DFT results

At the r2SCAN-D4//rev-vdW-DF2 level, the sublimation 1/2 In2(C7H16NO2)2(Me)4(s) → InC9H22NO2(g) (C7H16NO2 has SMILES COCCNCC(C)(C)[O-]) (hypothetical molecular crystal isostructural with its aluminum counterpart, space group P-1, 2 formula units per primitive cell) (remark: the same calculation in rev-vdW-DF2 missed its lab check on differences between like compounds) shows a sublimation energy at 0 K without ZPE of 138.4 kJ/mol and a sublimation enthalpy at 298 K from the static energy with a −2RT correction of 133.5 kJ/mol.

According to r2SCAN on HSE06 geometries, As_Ga in zincblende GaP (charge -1, spin 1/2, about C3v symmetry, nucleus: Ga with 4 P at 2.35 to 2.37 Å, 3.14 Å from the atom with the most spin, mean of 3 alike) (remark: the isotropic part lacks core polarization; in a test radical the isotropic part was over 25% off the all-electron value) has a ⁶⁹Ga isotropic hyperfine coupling of -24.1 MHz and a b(⁶⁹Ga) (axial hf term, A∥ = a + 2b) of -1.93 MHz.

At the rev-vdW-DF2//r2SCAN+rVV10 level, Zr(NMe2)4 adsorbed on hydroxylated monoclinic HfO2(001), with 7.6 bridging OH per nm² (adsorbed as the whole molecule, 0.95 per square nanometre) (remark: not checked against measurements; at best metastable, as a reacted form is lower in r2SCAN+rVV10) shows an E_ads (negative for stable adsorption) of -1.80 eV.

According to RPBE//rev-vdW-DF2, the reaction SiHCl3* → SiHCl2* + Cl* on Co/Si-terminated CoSi(100) precovered with 1.9 (EtCp) per nm² (1.56 nm² of surface per periodic cell) (remark: it may split as it lands; DFT didn't follow the whole path; the reactant is unbound in this method, so this means little) has an activation barrier relative to the adsorbed reactant of 0.38 eV.

According to rev-vdW-DF2, H2O adsorbed on Ir(211) precovered with 1.6 hfac per nm² (1.82 nm² cell, hfac: hexafluoroacetylacetonate) has a total net Bader charge summed over the adsorbate atoms of 0.14 e, a ΔWF on adsorption of -0.03 eV and a wavenumber of the stiffest harmonic adsorbate mode of 3472 1/cm.

At the HSE level, Ta_Si in β-Si3N4 [No. 176] (remark: spin-orbit coupling matters here, and is left out; less sure for a partly filled d or f shell; a charge may not be stable; the carriers may be the host's own; the host's gap may be too narrow; this method missed its lab check) shows a (3-/4-) charge transition level above the VBM of 5.62 eV and a (3-/4-) charge transition level below the CBM of 0.15 eV.

According to r²SCAN, a Zn atom (bonded to 4 O and 1 H; to 4 O without the defect; 1.81 Å from the defect) at two interstitial H from a split H2 (charge 0; as one H on metal and a hydroxyl; the metals nearest to either H are Zn at 1.7 Å, Zn at 1.8 Å, Zn at 2.2 Å, In at 2.6 Å and In at 2.8 Å) in amorphous phase of In-Ga-Zn-O with 2:1:3 cation stoichiometry (remark: such values missed their lab check; a learned potential made the glass) has a ⁶⁷Zn quadrupole coupling constant (C_Q) of 4.9 MHz and an electric field gradient asymmetry parameter of 0.68.

According to transition-state theory on RPBE//r2SCAN+rVV10, the reaction O-GaMe2* + H2O → O-GaMe(OH)* + CH4 (co-reactant's ligand exchange; following O-H* + GaMe3 → O-GaMe2* + CH4; the grafted Ga is bonded to one O and one OH of the surface) on hydroxylated α-Al2O3(0001) surface bearing 15.3 bridging OH per nm² (calculated in a cell of 1.37 square nanometers) (remark: r2SCAN+rVV10 missed its lab check on barriers) has a log10 of the reaction rate per free site (s⁻¹) from the gas phase at 1 Torr and 100 °C of -8.9, a log10 of the reaction rate per free site (s⁻¹) from the gas phase at 1 Torr and 200 °C of -6.6, a log10 of the reaction rate per free site (s⁻¹) from the gas phase at 1 Torr and 300 °C of -5.0, a log10 of the reaction rate per free site (s⁻¹) from the gas phase at 1 Torr and 400 °C of -3.9, a base-10 log of the elementary-step rate constant, in s⁻¹, from the adsorbed initial state at 100 °C of -0.2 and a base-10 log of the elementary-step rate constant, in s⁻¹, from the adsorbed initial state at 200 °C of 2.7.

According to HSE06 (partly with r2SCAN force constants) + T-matrix and Boltzmann transport, Gd_In in ZnInGaO4 [No. 160] (RTA, T = 300 K, defect concentration 1×10²⁰ cm⁻³, charge state 0, ordered model) (remark: the same calculation in r2SCAN missed its lab check; the real, disordered material conducts heat much less well) has a phonon frequency at 50% cumulative lattice thermal conductivity of 1.7 THz and a phonon mean-free-path threshold below which 50% of heat conduction occurs of 170 nm.

According to HISS, substitutional V at the Si site near the interface between SiO2 and the polar faces of 4H-SiC (C-coordinated site (CN = 4) in 4H-SiC, d = 1.3 Å from interface 2, (000-1) C face in contact with SiO2) (remark: one site in one model) has a disproportionation energy U_eff for 2 D^q → D^(q+1) + D^(q−1), q = 0 of 1.34 eV.

At the r2SCAN+rVV10 on rev-vdW-DF2 geometries level, an ordered monolayer of the phosphonic acid C7H9O3P (R-PO(OH)2 → RPO3H* + ½ H2, R = benzyl) on bare Mo(110) surface (surface density 3.58 molecules per nm², 1 in each cell) (remark: not checked against measurements) shows a reaction energy per molecule relative to the uncoated surface and gas-phase molecules (negative = favorable) of -3.32 eV and a bare-surface work function Φ0 of 4.76 eV.

At the GGA-PBEsol level, the band of the antisymmetric W-F stretch of F bonded to Ru and W (the lower in wavenumber of 2 such; one mode per cell) at the reacting site before the step WF5* → WF4* + F* (earlier: WF6 dissociates at its bond to F) on clean Ru(0001) surface (cell covering 1.0 square nanometres) (remark: not checked against measurements) shows an integrated IR absorption intensity per cell, polarised along the surface normal of 0.1 km/mol.

According to r2SCAN-D4/SMD//B3LYP-D4, HF2⁻-mediated Hf–O bond cleavage in the Hf(OSiH3)2(OH)-OSiH3 cluster model of hafnium silicate in aqueous solution (with 3 extra explicit water molecules and 1 M etchant, route where the new group first attaches to the metal) (remark: this method missed its lab check; includes the metal's uptake of water; the metal may hold too few waters; forms with a further bridge, which can be much lower, were left out) has a free energy of intermediate 3 with respect to the isolated reactants at 25 °C (bond not yet cleaved, metal bearing a new group other than water) of -87.8 kJ/mol, a G(TS4) − G(separated reactants) for Hf-O cleavage at 25 °C of -51.1 kJ/mol and a Gibbs free energy of the product complex relative to the separated reactants at 25 °C of -94.2 kJ/mol.

According to r²SCAN, H at an interstitial site in amorphous In-W oxide (In:W = 14:1 at. ratio) (S2 (156-atom structural model)) (remark: a learned potential made the glass; not checked against measurements; the RPA puts such levels lower in energy; the trap may ionise in a larger cell) has a trap depth below EC of the (+1/-1) level, with the energetically preferred site taken for each charge of -0.75 eV.

At the r²SCAN level, an O atom (bonded to 3 In and 1 Ga at 1.97 to 2.23 Å) in amorphous indium gallium oxide with an atomic In:Ga ratio of 2:1 (quenched sample no. 8, free of defects) (remark: such values missed their lab check; a learned potential made the glass) shows a ¹⁷O quadrupole coupling C_Q (eQV_zz/h) of 1.62 MHz and an electric field gradient asymmetry parameter of 0.61.

According to HISS, oxygen vacancy near the Al2O3/GaN(0001) interface (1.7 Å into the amorphous Al2O3 from interface 2, the N face, (000-1), of GaN against Al2O3, total charge +1, reaction: H in the O vacancy → the vacancy + H on a nearby anion) (remark: one path at one site in one model; an end point may not be fully relaxed; more than one step, with one saddle converged; the path dips below its end; not checked against measurements) has a reverse activation energy of 0.30 eV.